At the r²SCAN+rVV10 with HSE06 band edges level, a W monovacancy in hexagonal MoS8W3 in P-6m2, no. 187 (crystallographic site 1a located at 0, 0, 0) shows a zero-phonon line (ZPL) for hole capture at q = -2 of 0.68 eV, a relaxation energy for hole capture in charge state -2 of 0.05 eV, a vertical emission energy for radiative hole capture by the -2 state of 0.63 eV and an emission bandwidth at 300 K for hole capture by a center of charge -2 of 0.12 eV.
At the r²SCAN with HSE06 band edges level, a N interstitial in orthorhombic N6OP4 in Pnnm, no. 58 (μ_i fixed by the host's decomposition phases) shows a midgap formation energy of 4.17 eV.
At the r²SCAN+rVV10 with HSE06 band edges level, a Pm-on-W substitution in orthorhombic MoS4W in Amm2, no. 38 (at the allowed chemical potentials that minimize its formation energy) (remark: further charges may be stable) shows an energy of formation for net charge 0 with the electron chemical potential at the VBM of 4.99 eV and an energy of formation for net charge -1 with the electron chemical potential at the VBM of 5.09 eV.
At the DFT (r2SCAN) level, an orthorhombic CuIrO4(100) slab in Cmmm, no. 65 (O termination above CuIrO2) shows a local magnetic moment of the topmost Cu atoms of 0.53 Bohr magnetons and a local magnetic moment of the topmost Ir atoms of 0.20 Bohr magnetons.
At the DFT (r2SCAN) level, a rhombohedral Ag2GaPdY4(11-20) slab in R-3m, no. 166 (Ag2GaPdY4 termination above Ag2GaPdY4) shows an outward relaxation of surface Y atoms relative to the slab center of 0.04 Å, an outward relaxation of surface Ag atoms relative to the slab center of -0.13 Å, an outward relaxation of surface Ga atoms relative to the slab center of 0.01 Å and an outward relaxation of surface Pd atoms relative to the slab center of -0.40 Å.
At the DFT (r2SCAN) level, a triclinic O9YZr4(10-1) slab in P1, no. 1 (2 O termination above 2 O and Zr, from the bulk band edges) shows an electron affinity (EA) of 2.8 eV.
At the hybrid DFT (HSE06) level, the (211) surface of Ca3N2 in Ia-3 (ending in half a plane of Ca2N2 over CaN, from the bulk band edges) shows an ionization energy of 3.4 eV.
At the r²SCAN+U level, a monoclinic Fe2O12Se3(010) slab in P21/c, no. 14 (O (out of Se2O3) termination above 2 O, O, a half layer of Se, O, Se2O2 (out of Se2O3), O, 2 O, 2 Fe, O, 2 O, O, 2 Fe, 2 O, O, Se2O3, O, 2 O, O and 2 Se) shows a filled surface-state position with respect to the VB maximum of 1.46 eV and an isotropic part of the surface stress tensor (positive for tension) of 0.2 N/m.
At the hybrid DFT (HSE06) level, a random solid solution of HgxCd1−xTe (x = 0.743) in F-43m, no. 216 shows a calculated band gap in the presence of spin-orbit coupling of 0.07 eV and a calculated band gap bowing parameter of 0.08 eV.
At the hybrid DFT (HSE06) level, the (110) surface of Y2MgMnO6 in C2/m (ending in half a plane of Mg over O, from the bulk band edges) shows an electron affinity (EA) of 1.3 eV.
According to DFT (r2SCAN), a tetragonal B2Co2Mg(103) slab in I4/mmm, no. 139 (Co termination above B) has a surface energy γ of 2.2 J m-2.
According to DFT (r2SCAN), a self-trapped electron in Pb3O4 in P42/mbc (remark: no self-trapped carrier was found) has a self-trapping energy of 0.00 eV.